Simulation summary

With DFT (r2SCAN), we obtain for substitutional In on the Cd site in tetragonal cadmium chromium selenide (I4_1/amd, tetragonal) (1 out of 4) an a of 7.677 Å, a unit cell dimension c of 10.83 Å, an average of the 4 shortest interatomic distances from the doping site of 2.617 Å and an atomic volume change ΔΩ/Ω_0 of 1.061 %. With DFT (PBEsol), we obtain for Fe substituting for Mo in Mo (Im-3m) (1 in 32) an a of 3.123 Å, an average of the 8 shortest interatomic distances from the doping site of 2.701 Å and an atomic volume change ΔΩ/Ω_0 of -0.717 %. Calculations on N substituting for O (site 1 of 2) in Na2TaNbO6 (R3) (1 in 18) with DFT (PBE) yield an a of 5.559 Å, a unit cell dimension c of 13.87 Å, an average of the 2 shortest interatomic distances from the doping site of 2.027 Å and an atomic volume change ΔΩ/Ω_0 of 0.798 %. With DFT (PBEsol), we obtain for Ge substituting for Si (site 2 of 2) in Ba3SrSi8 (R32) (1 in 16) an a of 9.398 Å, a unit cell dimension c of 11.55 Å, an average of the 3 shortest interatomic distances from the doping site of 2.503 Å and an atomic volume change ΔΩ/Ω_0 of 0.635 %.